B at the Σ7 (21-30)[0001] symmetric tilt grain boundary in hcp Ru, 1.64 solute atoms per nm²; PBEsol (remark: the same calculation in r2SCAN missed its lab check); energy change on moving the solute from its most stable bulk Ru site to the most stable segregation site (negative if bound) -2.08 eV